DFT results

* α-Al2O3 in R-3c, Ga on Al's site next to a vacancy of O, charge -1, spin 1/2, about C1 symmetry: PBEsol on HSE06 geometries total spin population on the Al atoms 0.38 electrons, total spin population on the Ga atoms 0.28 electrons, total spin population on the O atoms 0.33 electrons
* wurtzite AlN, Zn atom occupying an Al lattice site complexed with a Zn atom occupying an Al lattice site, charge -1, spin 1/2, about Cs symmetry: PBEsol on HSE06 geometries total spin population on the Al atoms 0.02 electrons, total spin population on the N atoms 0.87 electrons, total spin population on the Zn atoms 0.10 electrons